Calculated properties

When monoclinic Ge1 O6 Si2(11-1) (C2/c) is calculated with r²SCAN+rVV10, the surface energy is 0.80 J/m2.
We ran r²SCAN on the (111) surface of VIrGe (F-43m) and found that its surface energy is 2.02 J/m2.
We ran r²SCAN on tetragonal Al3 Fe5 Mn1 Ti1 W2(211) (I-4m2) (no spin) (remark: may be polar) and found that its surface energy is 3.73 J/m2.
We ran r²SCAN on triclinic Cl10 Cr2 F2 K1 Tl3 V2(310) (P1) and found that its surface energy is 0.19 J/m2.
When the (110) facet of tetragonal magnesium indate (MgIn2O4) (P4122) is calculated with r²SCAN, the surface energy is 1.15 J/m2.
When the (211) surface of MgIn2Se4 (I-4) is calculated with r²SCAN+rVV10, the surface energy is 0.61 J/m2.
We ran r²SCAN+rVV10 on cubic ordered Mg0.25Cd0.75Se(210) (P-43m) and found that its surface energy is 0.61 J/m2.
When tetragonal ordered Cd0.5Zn0.5O(100) (P41212) is calculated with r²SCAN, the surface energy is 0.67 J/m2.
When tetragonal Ge3 Ni1 Pr1(100) (I4mm) (no spin) is calculated with LDA, the surface energy is 1.03 J/m2.
When the (111) surface of CsBaBiTeO6 (F-43m) is calculated with r²SCAN (remark: may be polar), the surface energy is 1.00 J/m2.
We ran r²SCAN on orthorhombic V2 W1(113) (Cmme) and found that its surface energy is 2.93 J/m2.
When the (130) surface of ThZr2N4 (Cmcm) is calculated with r²SCAN, the surface energy is 1.28 J/m2.